Simulation summary

HSE06 + transition-state theory with a kT/h prefactor gives a Si dangling bond (backed by three O) near the interface of SiO2 on Si(001) (3.1 Å into the amorphous SiO2 from interface 1, total charge 0, reaction: Si-F + H2O → Si-OH + HF) (remark: one path at one site in one model; not checked against measurements) a log10 of the zero-point-corrected forward rate per second (at 125 °C) of -4.0, a log10 of the zero-point-corrected forward rate per second (at 400 °C) of 3.2, a log10 of the zero-point-corrected reverse rate per second (at 125 °C) of 0.6 and a log10 of the zero-point-corrected reverse rate per second (at 400 °C) of 5.9.
r2SCAN+rVV10 + transition-state theory with a kT/h prefactor gives an As dangling bond (backed by one Al, one Ga and one In) near the interface of Al2O3 on As-terminated In0.5Ga0.5As(001) (1.1 Å into the In0.5Ga0.5As from interface 1, the upper As-terminated (001) face of In0.5Ga0.5As against Al2O3, total charge 0, reaction: among the atoms of As• + NH3, a step that breaks As-As and N-H and forms As-H and As-N) (remark: one path at one site in one model; a more direct path may be much lower; not checked against measurements) a log10 of the zero-point-corrected forward rate per second (at 125 °C) of 0.7, a log10 of the zero-point-corrected forward rate per second (at 400 °C) of 5.9, a log10 of the zero-point-corrected reverse rate per second (at 125 °C) of 8.2 and a log10 of the zero-point-corrected reverse rate per second (at 400 °C) of 10.4.
HISS + transition-state theory with a kT/h prefactor gives a near-interface Ge dangling bond with two Si and one Ge back-bonds at SiO2 on strain-relaxed Si0.75Ge0.25(001) (0.9 Å into the Si0.75Ge0.25 from interface 1, total charge 0, reaction: Ge• + H2O → Ge-OH + H) (remark: one path at one site in one model; the released atom ends up bonded, not free; an end point may not be fully relaxed; not checked against measurements) a log10 of the zero-point-corrected forward rate per second (at 125 °C) of 3.5, a log10 of the zero-point-corrected forward rate per second (at 400 °C) of 7.5, a log10 of the zero-point-corrected reverse rate per second (at 125 °C) of 3.3 and a log10 of the zero-point-corrected reverse rate per second (at 400 °C) of 7.5.